Q: What does HSE06 ΔSCF on r2SCAN+rVV10 geometries give for an O atom (in C5HF6O2; bonded to C; accepting 2 H bonds from O) of reacted hexafluoroacetylacetone (enol) (split into C5HF6O2 (on Hf) and H (on O)) on (-111) face of monoclinic-phase HfO2 hydroxylated to 2.3 terminal and 2.3 bridging OH nm⁻² with 2.3 coadsorbed H2O nm⁻² (coverage 0.76 × 10¹⁴ cm⁻²) (remark: its lab check passed, but had no case like this; other products may be lower)?
A: The O 1s core-level binding energy (CLBE, from the surface's pre-adsorption vacuum level, aligned to one measured peak) is 536.80 eV and the O 1s CLS relative to the substrate component is 2.07 eV.

Q: What does r2SCAN give for In on Si's site next to interstitial O in diamond cubic Si [Fd-3m] (net spin 0 μB at charge +1 and 1 μB at charge 0) (remark: one charge would lose its carrier to a band; such barriers missed their lab check, and real ones can be far lower)?
A: The classical thermal barrier for hole capture from the 1D configuration-coordinate model, starting charge state 0 is 0.10 eV.

Q: What does r2SCAN give for the boron-nitrogen pair (B_Mg–N_O) in cubic magnesium monoxide (MgO) [Fm-3m, cubic] (charge state -2) (remark: such values missed their lab check, which had only other elements; the frozen core may make Mg's shifts 10 to 20% too large)?
A: The initial-state E_B(defective) − E_B(pristine) for Mg 2p, averaged over 2 atoms 2.2 Å from the defect center is -0.69 eV, the initial-state E_B(defective) − E_B(pristine) for Mg 2p, averaged over 2 atoms 2.3 Å from the defect center is -0.69 eV, the initial-state Mg 2p core-level binding energy shift relative to the pristine crystal for an atom 2.7 Å from the defect center is -0.68 eV, the initial-state Mg 2p core-level binding energy shift relative to the pristine crystal for an atom 3.2 Å from the defect center is -0.75 eV and the initial-state E_B(defective) − E_B(pristine) for Mg 2p, averaged over 3 atoms 4.5 Å from the defect center is -1.07 eV.

Q: What does TASK on r2SCAN geometries give for MgZnO2 (Pmc2₁) containing 6.6×10²⁰ cm⁻³ Mo dopants on Zn sites (Mo occupancy of 3.12% of the Zn sites) (ordered alloy, periodic array of neutral dopants, at the undoped r2SCAN lattice, site symmetry 1, no spin-orbit coupling) (remark: not checked against measurements; another form is close in energy, and other methods may prefer it; its carriers are neither clearly free nor bound)?
A: The ⟨E⟩ − E_VBM of the lowest majority-spin Mo d conduction-band level is 4.23 eV, the minimum energy of the lowest spin-majority Mo d level in the CB, measured from the valence band maximum is 4.18 eV, the top of the lowest spin-majority Mo d-derived band in the CB, measured from the VBM is 4.27 eV, the electron filling of the lowest-lying majority-spin molybdenum d level within the conduction band is 42 % and the localisation on the Mo atom of the lowest majority-spin Mo d band in the conduction band is 63 %.